r²SCAN predicts that Au3TaSSe3 (space group R3m) (on the lattice of Ag3TaSSe3) has a mean nearest-neighbour (NN) spacing of 2.467 angstrom and a mean distance between the gold site and the 4 closest atoms of 2.616 angstrom.
r²SCAN predicts that InCdCsBr2Cl4 (space group #5) (cell parameters taken from CsZnInBr2Cl4) has a mean nearest-neighbour (NN) spacing of 2.655 angstrom and a mean distance between the cadmium site and the 6 closest atoms of 2.656 angstrom.
r²SCAN predicts that V4N2AsSb (space group #187) (cell parameters taken from Ti4N2AsSb) has a mean nearest-neighbour (NN) spacing of 2.255 angstrom and a mean distance between the vanadium site and the 3 closest atoms of 2.077 angstrom.
GGA-PBEsol predicts that TaRhAuMn (space group I-4m2) (on the lattice of TaRhNiMn) has a mean nearest-neighbour (NN) spacing of 2.640 angstrom and a mean distance between the gold site and the 12 closest atoms of 2.650 angstrom.
r²SCAN gives TiTaSi (space group #69) (cell parameters taken from HfTiSi) a mean nearest-neighbour (NN) spacing of 2.645 angstrom and a mean distance between the tantalum site and the 15 closest atoms of 3.081 angstrom.
r²SCAN predicts that ScLaN2 (space group #160) (cell parameters taken from YScN2) has a mean nearest-neighbour (NN) spacing of 2.327 angstrom and a mean distance between the lanthanum site and the 6 closest atoms of 2.467 angstrom.
r²SCAN gives La2Mg3Ca (space group #123) (cell parameters taken from SrMg3La2) a mean nearest-neighbour (NN) spacing of 3.500 angstrom and a mean distance between the calcium site and the 14 closest atoms of 3.762 angstrom.
r²SCAN predicts that MgLaNi2P2 (space group P-3m1) (-1.5% biaxial strain in the (11-20) plane, other dimensions held) has a mean nearest-neighbour (NN) spacing of 2.447 angstrom, a minimum first-shell distance around La of 3.004 angstrom and a maximum first-shell bond length around lanthanum of 3.461 angstrom.
r²SCAN+D3(BJ) predicts that GaIn3Te2Se2 (space group #160) (sheared by +0.75% between the [1-100] and [11-20] axes) has a mean nearest-neighbour (NN) spacing of 2.693 angstrom, a minimum first-shell distance around Se of 2.568 angstrom and a maximum first-shell bond length around selenium of 2.664 angstrom.
r²SCAN gives GaRuAl (space group #63) (cell parameters taken from MgRuGa) a mean nearest-neighbour (NN) spacing of 2.570 angstrom and a mean distance between the aluminum site and the 14 closest atoms of 2.925 angstrom.
r²SCAN predicts that La2NiCuC (space group P4/mmm) (on the lattice of La2NiZnC) has a mean nearest-neighbour (NN) spacing of 2.455 angstrom and a mean distance between the copper site and the 22 closest atoms of 3.742 angstrom.
r²SCAN gives CaLiYIn (space group F-43m) (on the lattice of CaLiScIn) a mean nearest-neighbour (NN) spacing of 3.180 angstrom and a mean distance between the yttrium site and the 8 closest atoms of 3.180 angstrom.
r²SCAN gives AlGa2InO6 (space group #148) ((0001)-plane biaxial strain: +1.5%, cell clamped out of plane) a mean nearest-neighbour (NN) spacing of 1.950 angstrom, a minimum first-shell distance around In of 2.187 angstrom and a maximum first-shell bond length around indium of 2.187 angstrom.
HSE predicts that In2MgSe4 (space group #121) ((110)-plane biaxial strain: +1.6%, cell clamped out of plane) has a mean nearest-neighbour (NN) spacing of 2.606 angstrom, a minimum first-shell distance around Mg of 2.603 angstrom and a maximum first-shell bond length around magnesium of 2.605 angstrom.
r²SCAN predicts that Cs2H2FCl3 (space group #42) (+2.4% strain along [100], no Poisson relaxation) has a mean nearest-neighbour (NN) spacing of 1.944 angstrom, a minimum first-shell distance around Cs of 3.531 angstrom and a maximum first-shell bond length around cesium of 3.566 angstrom.
GGA-PBEsol gives RuPrSi (space group #129) (cell parameters taken from PrCoSi) a mean nearest-neighbour (NN) spacing of 2.567 angstrom and a mean distance between the ruthenium site and the 4 closest atoms of 2.371 angstrom.
r²SCAN gives Ga2B2P3Sb (space group #160) (cell parameters taken from Al2B2P3Sb) a mean nearest-neighbour (NN) spacing of 2.128 angstrom and a mean distance between the Ga site and its first-shell neighbors of 2.309 angstrom.
r²SCAN predicts that Cu2AgTi (space group #139) (cell parameters taken from TiRhCu2) has a mean nearest-neighbour (NN) spacing of 2.522 angstrom and a mean distance between the silver site and the 12 closest atoms of 2.647 angstrom.
r²SCAN predicts that GaLiTe2 (space group #156) (cell parameters taken from LiAlTe2) has a mean nearest-neighbour (NN) spacing of 2.757 angstrom and a mean distance between the gallium site and the 6 closest atoms of 2.841 angstrom.
r²SCAN predicts that CuBS2 (space group I-42d) (+1% uniaxial strain along [110], other dimensions held) has a mean nearest-neighbour (NN) spacing of 2.030 angstrom, a minimum first-shell distance around S of 1.951 angstrom and a maximum first-shell bond length around sulfur of 1.957 angstrom.
HSE06+D3 predicts that W2V2O11 (space group #166) (cell parameters taken from Ta2W2O11) has a mean nearest-neighbour (NN) spacing of 1.790 angstrom and a mean distance between the vanadium site and the 6 closest atoms of 1.890 angstrom.
r²SCAN gives FeV (space group Pm-3m) (-3% biaxial strain in the (001) plane, other dimensions held) (remark: doubtful) a mean nearest-neighbour (NN) spacing of 2.495 angstrom, a minimum first-shell distance around V of 2.495 angstrom and a maximum first-shell bond length around vanadium of 2.495 angstrom.
GGA-PBEsol gives Pd2Co3Fe (space group #10) (cell parameters taken from FeCo3Ni2) a mean nearest-neighbour (NN) spacing of 2.376 angstrom and a mean distance between the palladium site and the 12 closest atoms of 2.478 angstrom.
r²SCAN predicts that RbNaGe2H6 (space group Pm) (on the lattice of KNaGe2H6) has a mean nearest-neighbour (NN) spacing of 1.811 angstrom and a mean distance between the rubidium site and the 9 closest atoms of 2.875 angstrom.
r²SCAN predicts that Ba2SSe (space group #166) (cell parameters taken from Pb2SSe) has a mean nearest-neighbour (NN) spacing of 3.019 angstrom and a mean distance between the barium site and the 6 closest atoms of 3.038 angstrom.
r²SCAN predicts that Cu2NiAl (space group #25) (cell parameters taken from IrNiCu2) has a mean nearest-neighbour (NN) spacing of 2.523 angstrom and a mean distance between the aluminum site and the 12 closest atoms of 2.576 angstrom.
r²SCAN predicts that SnIn2MgO6 (space group #146) (+1% strain along [1-100], no Poisson relaxation) has a mean nearest-neighbour (NN) spacing of 2.072 angstrom, a minimum first-shell distance around O of 2.045 angstrom and a maximum first-shell bond length around oxygen of 2.285 angstrom.
r²SCAN gives LaYGaSn (space group Amm2) (on the lattice of LaYGaAl) a mean nearest-neighbour (NN) spacing of 2.963 angstrom and a mean distance between the tin site and the 2 closest atoms of 2.767 angstrom.
r²SCAN+D3(BJ) predicts that ThSe2Cl2 (space group C2/m) (+3% biaxial strain in the (001) plane, other dimensions held) has a mean nearest-neighbour (NN) spacing of 2.632 angstrom, a minimum first-shell distance around Cl of 2.811 angstrom and a maximum first-shell bond length around chlorine of 2.856 angstrom.
HSE06+D3 predicts that alpha-O (space group C2/m) (at 3 GPa) (remark: doubtful: two programs disagree under rVV10) has a mean nearest-neighbour (NN) spacing of 1.208 angstrom.
HSE gives AlGa6AsSb6 (space group #44) (+1% strain along [100], no Poisson relaxation) a mean nearest-neighbour (NN) spacing of 2.612 angstrom, a minimum first-shell distance around Al of 2.552 angstrom and a maximum first-shell bond length around aluminum of 2.675 angstrom.
r²SCAN predicts that Al2LiY3 (space group #123) (cell parameters taken from Sc3LiAl2) has a mean nearest-neighbour (NN) spacing of 2.948 angstrom and a mean distance between the Y site and its first-shell neighbors of 3.087 angstrom.